compound & system & theory & remark & result \\
\hline
clean Si(001)-2×1, strained by +3.0% in its plane & reaction Ge2H6(g) → GeH3* + GeH3* (dissociative adsorption; the two halves go to facing atoms of two dimer rows) at whichever two nearby dimer atoms give the lowest path (bare Si and bare Si), 2.51 nm² cell & transition-state theory on rev-vdW-DF2//r²SCAN+rVV10 & r2SCAN+rVV10 missed its lab check on barriers; the path was followed in a higher electronic state & log10 of the rate constant of crossing the barrier in s⁻¹ (from the adsorbed state, 800 °C) 10.0; log10 of the rate constant of crossing the barrier in s⁻¹ (from the adsorbed state, 1000 °C) 10.4 \\
dimerized Si0.5Ge0.5(100)-(2×1) with all dimer atoms singly capped by hydrogen & etch step (*Ge)2(*GeH)Si(OH) + H2O(g) + H2O(g) → (*Ge)2Si(OH)2 + *GeH2 + H2O(g) (H2O breaking the Si-Ge dimer bond, with a second H2O as the proton's relay), attack on the 2.46 Å bond of the Si with pre-reaction bonds to O (1.66 Å) and Ge (2.39, 2.39, 2.46 Å), in a cell of 1.22 nm² & transition-state theory on HSE06-D3(BJ)//r²SCAN+rVV10 & r2SCAN+rVV10 missed its lab check on barriers; one random arrangement of the alloy & log10 of the rate constant of crossing the barrier in s⁻¹ (from the adsorbed state, 25 °C) -5.3; log10 of the rate constant of crossing the barrier in s⁻¹ (from the adsorbed state, 250 °C) 1.7; log10 of the rate constant of crossing the barrier in s⁻¹ (from the adsorbed state, 600 °C) 5.4 \\
clean Si(001)-2×1, strained by −3.0% in its plane, with its top layer of Sb & reaction 2 Sb (top layer) → Sb2(g) + a dimer vacancy (desorption of a group V dimer) at the two atoms of one dimer (bare Sb and bare Sb), A = 2.22 nm² per surface cell & transition-state theory on r²SCAN+rVV10 & not checked against measurements; for the first to leave a perfect terrace; the products lie above the transition state & log10 of the rate constant of crossing the barrier in s⁻¹ (400 °C) -7.4; log10 of the rate constant of crossing the barrier in s⁻¹ (600 °C) -2.3; log10 of the rate constant of crossing the barrier in s⁻¹ (800 °C) 1.0; log10 of the rate constant of crossing the barrier in s⁻¹ (1000 °C) 3.2 \\
hydroxylated wurtzite ZnO(0001), with 5.6 bridging OH per nm² & reaction O-H* + Sn(NMe2)4 → O-Sn(NMe2)3* + HNMe2 (first ligand exchange), 1.08 nm² cell & transition-state theory on rev-vdW-DF2//r²SCAN+rVV10 & r2SCAN+rVV10 missed its lab check on barriers; the polar slab has an unscreened field; the products lie above the transition state & log10 of the rate constant of crossing the barrier in s⁻¹ (from the adsorbed state, 100 °C) 11.7; log10 of the rate constant of crossing the barrier in s⁻¹ (from the adsorbed state, 200 °C) 12.0 \\
β-Si3N4(0001) terminated with 6.0 NH2 and 6.0 NH groups per nm² & reaction N-H* + Hf(OtBu)4 → N-Hf(OtBu)3* + tBuOH (first ligand exchange), A = 1.50 nm² per surface cell & transition-state theory on HSE06-D3(BJ)//r²SCAN+rVV10 & r2SCAN+rVV10 missed its lab check on barriers & log10 of the rate constant of crossing the barrier in s⁻¹ (from the adsorbed state, 100 °C) 2.3; log10 of the rate constant of crossing the barrier in s⁻¹ (from the adsorbed state, 200 °C) 4.5; log10 of the rate constant of crossing the barrier in s⁻¹ (from the adsorbed state, 300 °C) 5.9; log10 of the rate constant of crossing the barrier in s⁻¹ (from the adsorbed state, 400 °C) 6.9 \\
SiO2(101) surface (α-cristobalite) bearing 4.9 OH/nm² as single silanols & reaction O-Sn(NMe2)3* + O3 → O-Sn(NMe2)2(NMeCH2-OOOH)* (oxidant's insertion; following O-H* + Sn(NMe2)4 → O-Sn(NMe2)3* + HNMe2; the grafted Sn is bonded to one O of the surface), A = 1.63 nm² per surface cell & transition-state theory on r²SCAN+rVV10 & not checked against measurements; a higher saddle may lie on the way; a lower path may exist; an electron probably moves on adsorption; one determinant describes ozone poorly; the surface has already gained unpaired spins & log10 of the rate constant of crossing the barrier in s⁻¹ (from the adsorbed state, 100 °C) 4.6; log10 of the rate constant of crossing the barrier in s⁻¹ (from the adsorbed state, 200 °C) 6.4; log10 of the rate constant of crossing the barrier in s⁻¹ (from the adsorbed state, 300 °C) 7.6; log10 of the rate constant of crossing the barrier in s⁻¹ (from the adsorbed state, 400 °C) 8.4 \\
amorphous-phase HfO2, θ(F) = 6.7 nm⁻² & ligand transfer F* + AlCl(CH3)2 → CH3* + AlFCl(CH3), which hands CH3 to a top Hf atom (originally bonded to 5 F and 1 O), surface area of 1.19 nm² per cell & transition-state theory on r²SCAN+rVV10 & this method missed its lab check on barriers; one patch of a glass that a learned potential made; the barrier may be largely the molecule's release from another site; the products lie above the transition state; the surface is metastable, as it has a lower form & log10 of the rate constant of crossing the barrier in s⁻¹ (from the adsorbed state, 150 °C) 2.4; log10 of the rate constant of crossing the barrier in s⁻¹ (from the adsorbed state, 250 °C) 4.2; log10 of the rate constant of crossing the barrier in s⁻¹ (from the adsorbed state, 350 °C) 5.5 \\
hydroxylated α-Al2O3(0001), with 15.3 bridging OH per nm² & reaction O-H* + InMe3 → O-InMe2* + CH4 (first ligand exchange), 1.37 nm² cell & transition-state theory on r²SCAN+rVV10 & this method missed its lab check on barriers & log10 of the rate constant of crossing the barrier in s⁻¹ (from the adsorbed state, 400 °C) 6.3 \\
H-covered AlN(0001) & reaction GaCH3(g) + H* → GaH(CH3)* (insertion in a surface bond) at a surface Al atom, H on three top atoms in four, 1.00 nm² cell & transition-state theory on HSE06-D3(BJ)//r²SCAN+rVV10 & not checked against measurements; the saddle may be that of another motion & log10 of the rate constant of crossing the barrier in s⁻¹ (from the adsorbed state, 1100 °C) 7.4; log10 of the rate constant of crossing the barrier in s⁻¹ (from the adsorbed state, 1350 °C) 8.2; log10 of the rate constant of crossing the barrier in s⁻¹ (from the adsorbed state, 1600 °C) 8.9 \\